DFT results

formula, system, theory, remark, "adsorption energy for molecular (undissociated) adsorption, negative if favourable [eV]"
amorphous SiO2 with 4.1 OH per nm², "pentakis(dimethylamido)tantalum adsorbed on a full inhibitor layer of acetic acid (bound by AcOH + OH* → C2H3O2* + H2O; 3.4 per nm²), less one molecule per cell,, 1.45 nm² cell", ωB97M-V//r2SCAN+rVV10, not checked against measurements; one patch of a glass that a learned potential made; the slab has a lower form, -0.90
bare (110) face of tungsten, "bis(tert-butylimido)bis(dimethylamido)molybdenum adsorbed on a full inhibitor layer of acetylacetone (enol) (bound by Hacac → C5H7O2* + ½ H2; 2.7 per nm²), A = 1.48 nm² per cell", optB88-vdW//r2SCAN+rVV10, not checked against measurements, -1.08
bare (0001) face of ruthenium, "bis(ethylcyclopentadienyl)ruthenium adsorbed on a full inhibitor layer of 1,2,4-triazole (bound by triazole → C2H3N3*; 3.8 per nm²), A = 1.57 nm² per cell", rev-vdW-DF2//r2SCAN+rVV10, not checked against measurements, -0.71
"β-Si3N4(0001) with mixed OH/NH termination (6.0 and 6.0 groups per nm², respectively)", "bis(ethylcyclopentadienyl)ruthenium adsorbed on a full inhibitor layer of (dimethylamino)trimethylsilane (bound by SiMe3(NMe2) + H* → SiC3H9* + C2H7N; 2.0 per nm²), A = 1.50 nm² per cell", HSE06-D3(BJ)//r2SCAN+rVV10, not checked against measurements; the slab has a lower form, -0.70